compound; symmetry; case; method; remark; result
Zn7MgSe8; F-43m; Bi-on-Se substitution, ordered alloy, 16e site, 4 Zn neighbours at a mean 2.47 Å; r²SCAN with HSE06 band edges; "spin-orbit coupling matters here, and is left out; a charge may not be stable; the host's gap may be too narrow; this method missed its lab check"; "transition level above valence band (+2/+1) 0.26 eV; transition level below conduction band (+2/+1) 2.24 eV"
zinc- and zirconium-codoped wurtzite AlN, with 16.7% and 16.7% of cation sites occupied, respectively; -; ε = +1% (biaxial), (0001) film, Al32Zn8Zr8N48 SQS supercell, collective wurtzite-to-wurtzite inversion via the layered-hexagonal geometry; r²SCAN+rVV10; -; "volume per cation site (at the transition state) 20.99 Å³; c/a ratio (at the transition state) 1.408; theoretical band gap (at the transition state) 0.96 eV"
amorphous SiC:H with a hydrogen content of 42 at.% (simulation cell Si40C44H60); -; reaction Si-Si + H2S → Si-SH + H-Si of one molecule with one Si-Si bond, cleaving one typical 2.47 Å bond, attacked Si center with 3 C and 1 Si ligands, leaving Si with 3 C and 1 Si, angles to the bond at the leaving atom 101°, 110° and 119°; r²SCAN on r²SCAN+rVV10 geometries; "the same calculation in r2SCAN+rVV10 missed its lab check on reaction energies; the glass is a bond-switching model"; reaction energy (from the free gas and the empty glass, negative if favourable) 0.78 eV
α-cristobalite SiO2(101) with 4.9 single silanols per nm²; -; "band of the rock of CH3 bonded to Si (the lower in wavenumber of 2 such; one mode per cell) at the reacting site after the step O-H* + SiMe3(NEt2) → O-SiMe2(NEt2)* + CH4, 1.6 nm² cell"; rev-vdW-DF2; "not checked against measurements; the product may have lower forms"; infrared intensity (per cell, field normal to the surface) 1.2 km/mol
In-Ga-Zn oxide (amorphous, 2:3:1 metal atomic ratio); -; "O atom (bonded to 1 In and 2 Ga; to 2 In and 2 Ga without the defect; 2.17 Å from the defect) at an O vacancy (charge 0; the missing O was bonded to 2 In and 2 Ga; nearest metals In at 1.9 Å, Ga at 1.9 Å, Ga at 2.4 Å, In at 2.4 Å and In at 3.6 Å)"; LAK on r²SCAN geometries; "such values missed their lab check; a learned potential made the glass"; quadrupole coupling C_Q of ¹⁷O 5.05 MHz
2D NbOClI of NbOI2 type with alternating Cl–I bridge order and metal pairing across Cl; -; antipolar stripe order, every second row of cells reversed, lattice of the polar phase; r2SCAN meta-GGA; not checked against measurements; energy relative to the polar form 0.0 meV per 8-atom cell
InSb:Bi (F-43m, N_Bi = 2.3×10²⁰ cm⁻³, 1.56% of Sb sites); -; periodic dopant array, charge state q = 0, cell fixed to the undoped r2SCAN+rVV10 lattice, no SOC; r2SCAN meta-GGA; not checked against measurements; "band velocity relative to the undoped band's (corrected for the array's band folding, conduction band, at the level that one electron per dopant would reach) 1; spectral weight kept by the unfolded band (conduction band, at the level that one electron per dopant would reach) 100 %; share of the band on Bi (conduction band, at the level that one electron per dopant would reach) 0.8 %; share of the band on the replaced atom before doping (conduction band, at the level that one electron per dopant would reach) 0.7 %"
amorphous In-Ga-O with In:Ga = 2:1; -; In atom (bonded to 6 O at 2.14 to 2.43 Å), pristine, quenched model 3; LAK on r²SCAN geometries; "such values missed their lab check, which had only other elements; a learned potential made the glass"; quadrupole coupling C_Q of ¹¹⁵In 162 MHz
clean InAs(001)-β2(2×4); -; reaction SiH4(g) → SiH3* + H* (dissociative adsorption) at the two atoms of one dimer (bare As and bare As), first-layer dimer, supercell area 2.96 nm²; r²SCAN+rVV10; -; "Si-As distance at the transition state (a bond that the reaction forms) 2.47 Å; H-As distance at the transition state (a bond that the reaction forms) 1.82 Å; Si-H distance at the transition state (a bond that the reaction breaks) 1.83 Å; lower bound on the transition state's imaginary frequency 418 cm-1"
rock salt-type Al0.75Sc0.25N:Mg,Ti (8.33% Mg, 8.33% Ti, relative to all cations); -; 0 GPa, Al28Sc12Ti4Mg4N48 quasirandom supercell, single configuration; r²SCAN+rVV10; this method missed its lab check; energy relative to the wurtzite phase 53.3 meV per formula unit
Pt; Fm-3m; As on Pt's site at the coherent twin boundary on (111); r2SCAN meta-GGA; not checked against measurements; segregation energy (on the site nearest the fault plane, negative if bound) -0.095 eV
ferroelectric NbLiO3; R3c; Rh-on-Li substitution, atoms exchanged with reservoirs of the pure elements; rev-vdW-DF2 with HSE06 band edges; not checked against measurements; "formation energy with Fermi level in mid gap 2.85 eV; most stable charge with Fermi level in mid gap 2 e"
thermal ALD of ScSi on Sc/Si-terminated ScSi(010) (axes c < a < b) from Sc(MeCp)3, then SiHCl3, then H2; -; doses: 10 Pa for 2 s then 100 Pa for 10 s then 100 Pa for 10 s, with 5 s purges; a mean-field microkinetic model on r²SCAN+rVV10//rev-vdW-DF2 (worse than guessing on published processes); "this model missed its lab check; the model has no silicide that is richer in Si; growth from the precursor alone may be false; the precursor already loosens a ligand as it lands; the model has no sink for the precursor's carbon, so any that stays limits growth; some by-products' volatility is assumed; saturation is unsure, as dense layers rebuild the surface; no growth of ScSi, with solid ScCl3 favoured; that may be false, as this functional puts deposition too far uphill"; net Sc growth per cycle (100 °C) 0.00 atoms/nm²
c-Si; -; Au on a lattice site neighboring Ge on a lattice site, charge 0, spin 3/2, about C3v symmetry, nucleus: Au with 3 Si at 2.42 Å and 1 Ge at 2.52 Å, part of the defect and with the most spin; HSE06 hybrid DFT; "transition-metal guests' couplings missed their lab check; the ground state is unsure; the orbital term is left out, and may be large"; "isotropic ¹⁹⁷Au hyperfine coupling a -42.5 MHz; axial ¹⁹⁷Au hyperfine coupling b (A∥ = a + 2b) -0.84 MHz"
In-Ga-Zn oxide (amorphous, 2:1:3 metal atomic ratio); -; "O atom (bonded to 2 In and 1 Ga; 1.49 Å from the defect) at interstitial H (charge +1; as a hydroxyl; nearest metals Zn at 2.4 Å, Zn at 2.5 Å, In at 2.5 Å, Ga at 2.7 Å and In at 2.7 Å)"; r2SCAN meta-GGA; "not checked against measurements; a learned potential made the glass; includes a lasting rearrangement of the glass; without the cell's charged background, about 0.2 eV higher per unit of positive charge; with the core hole its sign may differ"; "initial-state O 1s binding-energy shift (relative to its element's mean in the defect-free film) -0.43 eV; initial-state O 1s binding-energy shift (relative to the same atom without the defect) 0.10 eV"
SiMe3Cl adsorbed on bare diamond(100), with symmetric dimers (2×1); -; coverage 0.99 × 10¹⁴ cm⁻², molecular state; HSE06-D3//r²SCAN+rVV10; "the same calculation in r2SCAN+rVV10 missed its lab check; at best metastable, as a reacted form is lower in r2SCAN+rVV10"; adsorption energy (negative if bound) -0.46 eV